Simulation summary

formula & system & functional & enthalpy of mixing from the two-dimensional end members ZrSnS$_{2}$Se$_{2}$ and ZrSnS$_{2}$Te$_{2}$ of the same structure type [meV per atom] \\
\hline
ZrSnS$_{2}$TeSe & atomically thin sheet & PET-OMAD-S (machine-learned potential) & 1.584 \\